When tetragonal Lu2VBiO8 (#82) is calculated with DFT-HSE06, the atomic volume is 12 Å^3/atom.

We ran DFT-r2SCAN on a (11-20)-oriented surface of 2H-Au (4.3 Å film) and found that its specific surface energy is 1.1 J/m². Experiment gives Au (Fm-3m) a mean surface energy of 1.4 J/m² (solid-vapor).

When MnPt5 (C2/m) is calculated with BLYP (remark: not the ground state), the electronic density of states near the Fermi level (within about 0.4 eV) is 1.115 states/eV per atom, the spin polarisation near the Fermi level is 21.92 % and the largest single-site spin moment (m_max) is 3.691 μ_B.

When Zn6S5Te (C2) is calculated with DFT-PBEsol, the hole eff. mass (directional harmonic avg.) is 0.338 m₀, the Voigt–Reuss–Hill shear modulus is 32.30 GPa, the E_VRH is 84.34 GPa, the ν (Hill average) is 0.305 and the aggregate compressional wave velocity VP is 5.011 km s⁻¹.

We ran r²SCAN+rVV10 on Hf4GaGeC2 (P-6m2) (remark: doubtful: it includes the strain energy of another functional's geometry) and found that its ΔHf is -0.9 eV/atom.

When I substituting for S in Cu2ZnSnS4 (I-4) (1 in 16) is calculated with MACE-MPA-0 (machine-learned potential), the substitutional energy is 0.8 eV.

We ran PET-OMat-S (machine-learned potential) on a (10-10)-oriented surface of rhombohedral NiAuSn6 (#148) (9.2 Å film) and found that its specific surface energy is 0.4 J/m².

We ran rev-vdW-DF2 on a (0001)-oriented surface of hexagonal Mg3Zr4 (#176) (9.9 Å film) and found that its electronic density of states near the Fermi level (within about 0.2 eV) is 1.099 states/eV per atom.

When P substituting for N (site 2 of 2) in Ti4InN3 (P63/mmc) (16.7% P) is calculated with vdW-DF-C09, the calculated ε(lowest unoccupied) − ε(highest occupied) is 0.000 eV.

We ran DFT (LDA) on rhombohedral RbK4CuSb2 (#166) and found that its calculated minimum direct band gap is 0.832 eV.

When a neutral vacancy on the vanadium sublattice in rhombohedral Ba2SrV2O8 (#166) (26-atom cell) is calculated with DFT-r2SCAN (remark: doubtful: the cell's symmetry or starting geometry may have kept it from a lower structure), the avg. 1NN radial relaxation around the defect (+ outward, − inward) is -0.487 Å and the maximum change in position of a host atom is 1.811 Å.

We ran WC on tetragonal ordered Mg0.8Zn0.2Y (#123) (remark: doubtful: it includes the strain energy of another functional's geometry) and found that its ΔHf is -0.1 eV/atom.